Computed values

| Formula | Space group | System | Method | Average nearest-neighbor distance around P (CN = 4) [Å] | Average nearest-neighbor distance around As (CN = 4) [Å] |
|---|---|---|---|---|---|
| Al$_{2}$AsPS$_{4}$Se$_{4}$ | P2 | 1/1 superlattice | PBE+D3(BJ) | 2.168 | 2.296 |